First-principles data

ωB97M-V/SMD//B3LYP-D4 with 12 explicit outer waters run on ligand exchange reaction [CrCl2(H2O)4]⁺ + Cl⁻ → [CrCl3(H2O)3] + H2O in water (remark: this method missed its lab check; the method's mean absolute error on like measurements is 1.8 log units) finished: log stability constant (log₁₀ K) at 25 °C = -4.0, standard Gibbs energy of reaction (ΔrG°) at 25 °C = 22.8 kJ/mol